monoclinic hafnium dioxide [P2₁/c], Nb–Si defect pair (Nb(Hf)–Si(Hf)), spin state with total moment 1 μB for defect charge 0 and 2 μB for defect charge -1, metastable form of the defect at charge 0; HISS (remark: such values missed their lab check); vertical optical emission energy, conduction band to defect, charge 0 before capture: 0.75 eV; vertical photoionisation energy for electron release from charge state -1: 2.71 eV
beta-Si3N4 [P63/m], P on Si's site next to interstitial O, net spin 1 μB at charge 0 and 0 μB at charge -1; HISS (remark: it has rearranged away from the named sites; such values missed their lab check); vertical optical emission energy, conduction band to defect, charge 0 before capture: 3.39 eV; vertical photoionisation energy for electron release from charge state -1: 5.43 eV; photon energy of vertical emission on hole capture at charge -1, if radiative: 1.20 eV; E_opt (vertical), hole photoionization to the valence band from charge 0: 3.23 eV